Crystal; Symmetry; Case; Method; Remark; Result; measured
C7H6N2; P21; -; HSE06+BSE; -; "electron–hole binding energy of the lowest direct excitonic state 1.385 eV; energy of the first bright exciton 3.133 eV; index of refraction at 589 nm (excitons included) 1.942"; -
Ge4SeF6; R3; -; HSE06+BSE; -; "electron–hole binding energy of the lowest direct excitonic state 0.484 eV; energy of the first bright exciton 3.023 eV; index of refraction at 589 nm (excitons included) 2.829"; -
He (helium); Im-3m; under 2 GPa; HSE06+BSE; -; "electron–hole binding energy of the lowest direct excitonic state 5.460 eV; energy of the first bright exciton 16.38 eV; index of refraction at 589 nm (excitons included) 1.184"; -
Zr3TiO8; P-43m; biaxially strained by -1.2% in the (001) plane; HSE06+BSE; -; "electron–hole binding energy of the lowest direct excitonic state 0.591 eV; energy of the first bright exciton 4.692 eV; index of refraction at 589 nm (excitons included) 2.356"; -
Y2ScTiO6; R-3; -; G0W0+BSE; -; "electron–hole binding energy of the lowest direct excitonic state 2.060 eV; energy of the first bright exciton 2.485 eV; strong optical absorption onset E_onset at 10 μm⁻¹ 2.420 eV"; -
NaScTe2; R-3m; -; HSE06+BSE; -; electron–hole binding energy of the lowest direct excitonic state 0.247 eV; -
C10H18Br2N4S2Sn; P-1; -; HSE06+BSE; doubtful: the cell's symmetry or starting geometry may have kept it from a lower structure; electron–hole binding energy of the lowest direct excitonic state 1.103 eV; -
C6H14Se5; C2; under 3 GPa; HSE06+BSE; -; "electron–hole binding energy of the lowest direct excitonic state 0.910 eV; energy of the first bright exciton 3.150 eV; index of refraction at 589 nm (excitons included) 2.130"; -
Cs4WO5; I4; -; HSE06+BSE; -; "electron–hole binding energy of the lowest direct excitonic state 1.174 eV; energy of the first bright exciton 3.420 eV; index of refraction at 589 nm (excitons included) 1.889"; -
BaMgAg2V2O8; P-3; -; HSE06+BSE; -; "electron–hole binding energy of the lowest direct excitonic state 1.012 eV; energy of the first bright exciton 3.740 eV; index of refraction at 589 nm (excitons included) 2.171"; -
Ba2CaB6O12; R-3; -; HSE06+BSE; -; "electron–hole binding energy of the lowest direct excitonic state 1.063 eV; reflectance R at λ = 589 nm 7.101 %; refractive index at 589 nm 1.726"; -
Ba2LaNbO6; C2/m; -3% uniaxial strain along [010]; HSE06+BSE; doubtful; "electron–hole binding energy of the lowest direct excitonic state 0.645 eV; energy of the first bright exciton 4.314 eV; index of refraction at 589 nm (excitons included) 2.237"; -
C4H10; P21/c; at 2 GPa; HSE06+BSE; -; "electron–hole binding energy of the lowest direct excitonic state 1.710 eV; energy of the first bright exciton 7.795 eV; index of refraction at 589 nm (excitons included) 1.682"; -
CaH2 (calcium hydride); P42/mnm; -; HSE06+BSE; -; "electron–hole binding energy of the lowest direct excitonic state 0.677 eV; energy of the first bright exciton 3.420 eV; strong optical absorption onset E_onset at 10 μm⁻¹ 3.259 eV; reflectance R at λ = 589 nm 12.08 %; refractive index at 589 nm 2.066"; -
thortveitite-type Sc2Ge2O7; C2/m; at 3 GPa; HSE06+BSE; -; "electron–hole binding energy of the lowest direct excitonic state 0.971 eV; energy of the first bright exciton 5.596 eV; strong optical absorption onset E_onset at 10 μm⁻¹ 5.654 eV; reflectance R at λ = 589 nm 11.09 %; refractive index at 589 nm 1.999"; Sc2Ge2O7 (C2/m) at ambient pressure: refractive index 1.847
C2F6Se; P21/m; -; HSE06+BSE; -; electron–hole binding energy of the lowest direct excitonic state 3.528 eV; -